Within DFT-r2SCAN, YZr5N6 [C2/m, no. 12] is found to have a total magnetic moment per atom of 0.00 μ_B/atom.